Calculated properties

* 2H-WSe2 in P63/mmc, +1% biaxial strain in the (0001) plane: GFN1-xTB (tight binding) softest optical mode frequency at q = 0 (negative if unstable) 21.35 1/cm
* WC-type MoP, biaxially strained by -3% in the (10-10) plane, cell otherwise fixed: GGA-PBE softest optical mode frequency at q = 0 (negative if unstable) 436.9 1/cm
* orthorhombic TiTaW in Imma: EAM (force field) softest optical mode frequency at q = 0 (negative if unstable) -86.54 1/cm
* Ag2CoPb in Fm-3m: PET-OMat-S (machine-learned potential) (remark: not the ground state) softest optical mode frequency at q = 0 (negative if unstable) 79.87 1/cm